Tl2CoSnTe4 in I-42m by SOGGA → net spin moment 0.00 μ_B/atom
MgRuCo2C in P4/mmm, -3% isotropic strain within the (001) plane by DFT-r2SCAN → net spin moment 0.39 μ_B/atom
HfMnRhIr in P-42m by DFT-PBEsol → net spin moment 1.17 μ_B/atom
Nb2CoAl4 in Cm, spins alternating (010) planes by DFT-PBEsol → net spin moment 0.00 μ_B/atom
CrCu5 in Cm by DFT-HSE06 → net spin moment 0.00 μ_B/atom
C8H20AsLiO4 in C2/c, at p = 3 GPa by HSE06+D3(BJ) → net spin moment 0.06 μ_B/atom
VAl2 in I4/mmm by r2SCAN+D3(BJ) (remark: not the ground state) → net spin moment 0.32 μ_B/atom
Cr3Se4 in P-1, +3% biaxial strain in the (001) plane, other dimensions held by DFT-PBEsol → net spin moment 0.00 μ_B/atom
Zr2CrIr2CuGa2 in P-4m2 by DFT-PBEsol → net spin moment 0.23 μ_B/atom
Mn3IrRhSe8 in Cm, at p = 2 GPa by vdW-DF (remark: not the ground state) → net spin moment 0.77 μ_B/atom
Ca2NiO3F in P4/nmm, on the lattice of Sr2NiO3F by DFT-r2SCAN → net spin moment 0.14 μ_B/atom
Ru3Co2 in I4/mmm, +2.4% [001] uniaxial strain, lateral dimensions fixed by HSEsol (remark: doubtful: the cells may be in different spin or electronic states, so their differences needn't come from the stated change) → net spin moment 1.24 μ_B/atom